| compound | case | functional | new N-In bond length in the product [Å] | new H-P bond length in the product [Å] |
|---|---|---|---|---|
| clean InP(001) (2×4) surface reconstructed with mixed dimers | reaction NH3(g) → NH2* + H* (dissociative adsorption; NH2 goes to the In atom and H to the P atom) at the two atoms of one dimer (bare In and bare P), 2.77 nm² cell | r2SCAN+rVV10 | 2.08 | 1.42 |